4H-carborundum, Si-site Ge complexed with Si-site Ti, on the hexagonal site of Si and the quasi-cubic site of Si, net spin 0 μB at charge 0 and 1 μB at charge -1
functional: HSE06
remark: the pair isn't bound at some charges; such values missed their lab check
Franck–Condon relaxation energy in charge state 0 after a vertical transition from charge state -1: 0.40 eV
Huang–Rhys factor for lattice relaxation after the charge-state change -1 → 0, evaluated in charge state 0: 6.0
effective phonon energy ħΩ in charge state 0, along the 0/-1 configuration coordinate: 59 meV
Franck–Condon relaxation energy in charge state -1 after a vertical transition from charge state 0: 0.38 eV
Huang–Rhys factor for lattice relaxation after the charge-state change 0 → -1, evaluated in charge state -1: 6.0
effective phonon energy ħΩ in charge state -1, along the 0/-1 configuration coordinate: 55 meV

m-zirconium(IV) oxide, Zr-site Cu, net spin 1 μB at charge -2 and 0 μB at charge -3
functional: r2SCAN
remark: such values missed their lab check
Franck–Condon relaxation energy in charge state -2 after a vertical transition from charge state -3: 1.01 eV
Huang–Rhys factor for lattice relaxation after the charge-state change -3 → -2, evaluated in charge state -2: 25
effective phonon energy ħΩ in charge state -2, along the -2/-3 configuration coordinate: 34 meV
Franck–Condon relaxation energy in charge state -3 after a vertical transition from charge state -2: 0.87 eV
Huang–Rhys factor for lattice relaxation after the charge-state change -2 → -3, evaluated in charge state -3: 24
effective phonon energy ħΩ in charge state -3, along the -2/-3 configuration coordinate: 29 meV